| Compound | Symmetry | Method | Result |
|---|---|---|---|
| CaCl₈Fe₂Rb | C2/m | r2SCAN | Curie point temperature 7.1 K; magnetic ordering temperature in the mean-field approximation 12 K; asymptotic Curie temperature 12 K |
| AuGdSe₂ | P4̄2₁m | r2SCAN shifted to the HSE06 gap | long-wavelength limit of the optical refractive index n_∞ 3.08; ε_inf 9.47; n at 589 nm 3.56; Δn(λ → ∞) 0.194; birefringence value (Δn) at λ = 589 nm 0.142; direct absorption onset at α = 1 μm⁻¹ 1.36 eV |
| GeLaPRh₂ | P4/nmm | r2SCAN | average QTAIM atomic volume of La 19.8 Å³; average QTAIM atomic volume of Rh 18.0 Å³; average QTAIM atomic volume of Ge 15.8 Å³; average QTAIM atomic volume of P 16.3 Å³ |
| HoNiP | P6₃/mmc | r2SCAN | elastic stiffness constant C11 260 GPa; elastic stiffness constant C12 110 GPa; elastic stiffness constant C13 91.9 GPa; elastic stiffness constant C33 162 GPa; elastic stiffness constant C44 74.4 GPa |
| C4H14Br4N2Pb | P-1 | r2SCAN with spin–orbit coupling | valence-band spin splitting Δ_v 0.00 meV; valence-band linear Rashba/Dresselhaus spin-splitting coefficient 0.00 eV Å; SOC-induced conduction-band spin splitting 0.00 meV; conduction band spin splitting parameter α_c 0.00 eV Å |
| AgAuSn₄ | P2/m | r2SCAN | real part of the dielectric function at 633 nm -24; imaginary permittivity ε″ at 633 nm 15 |
| Ca₂FrO₁₀Ta₃ | P4/mmm | r2SCAN | main component V_zz of the EFG tensor at Fr 3.65 ×10²¹ V/m²; (V_xx − V_yy)/V_zz at the Fr site 0.00; main component V_zz of the EFG tensor at Ca 1.05 ×10²¹ V/m²; (V_xx − V_yy)/V_zz at the Ca site 0.00; size of the Ca NMR quadrupolar coupling C_Q 1.04 MHz; position of the highest-frequency peak in the calcium NQR spectrum 0.223 MHz |
| CoInZnZr | F4̄3m | HSE06 | calculated band gap 0.0 eV |
| NbPd₂Rh | I4/mmm | r2SCAN | mean atomic volume 15 Å^3/atom |
| InLa₂Rh₅Si₂ | P4/mbm | r2SCAN | real part of the dielectric function at 633 nm 3.6; imaginary permittivity ε″ at 633 nm 19 |
| Na2CoV2O4F6·2H2O | P21/c | r2SCAN+U | magnetization 0.16 T |
| AlScZn₄ | C2/m | r2SCAN | hyperbolic spectral bandwidth Δ(ħω) 0.00 eV; mean interband ε″ (800–2500 nm) 31 |
| CaCs₃F₉Zn₂ | P3̄m1 | r2SCAN | effective mass of electrons 0.53 m_e |
| Al₃Sc₂Zr | Imma | r2SCAN | B_0 90 GPa |
| O₆PdSbSr | P312 | r2SCAN | absorption cross section per unit volume of a small sphere in water from 400 to 700 nm 3.2 μm²/μm³; absorption cross section per unit volume of a small sphere in water from 700 to 1350 nm 5.7 μm²/μm³ |
| InSc | P4/mmm | r2SCAN | bulk resistivity times mean free path along the axis where the product is largest 19.6 ×10⁻¹⁶ Ω m² |